Computed values

| formula | space group | theory | result |
|---|---|---|---|
| Ti$_3$ZnGa$_2$ | P4/mmm, no. 123 | DFT-r2SCAN | average partial charge on titanium by Bader partitioning 0.99 e; average partial charge on zinc by Bader partitioning -0.98 e; average partial charge on gallium by Bader partitioning -0.99 e |
| Co2Se | Cmcm | r²SCAN+rVV10 | average partial charge on cobalt by Bader partitioning 0.22 e; average partial charge on selenium by Bader partitioning -0.44 e |
| SrFePdAl$_5$ | Imm2, no. 44 | DFT-r2SCAN | average partial charge on strontium by Bader partitioning 1.35 e; average partial charge on iron by Bader partitioning -2.96 e; average partial charge on palladium by Bader partitioning -3.42 e; average partial charge on aluminum by Bader partitioning 1.01 e |
| CaHfNi$_4$Si$_4$ | P4/mmm, no. 123 | DFT-r2SCAN | average partial charge on calcium by Bader partitioning 1.36 e; average partial charge on hafnium by Bader partitioning 1.77 e; average partial charge on nickel by Bader partitioning -0.64 e; average partial charge on silicon by Bader partitioning -0.14 e |